Computed values

Task: estimate the PET-MAD-S 1.6 (machine-learned potential) result for Cu5SrTe6 (space group C2/m).
Answer: lowest q = 0 optical phonon frequency ν_opt (minus sign if imaginary) 17.20 1/cm

Q: What does PET-MAD-S 1.6 (machine-learned potential) give for Sc3As2Te (space group P-3m1)?
A: The lowest q = 0 optical phonon frequency ν_opt (minus sign if imaginary) is 94.91 1/cm.

Task: estimate the MACE-MPA-0 (machine-learned potential) result for Fe3Ti2W (space group P4/mmm).
Answer: lowest q = 0 optical phonon frequency ν_opt (minus sign if imaginary) 96.19 1/cm

Task: estimate the SevenNet-0+D3(BJ) (machine-learned potential) result for C10H8ClNO2S (space group P-1).
Answer: lowest q = 0 optical phonon frequency ν_opt (minus sign if imaginary) 17.66 1/cm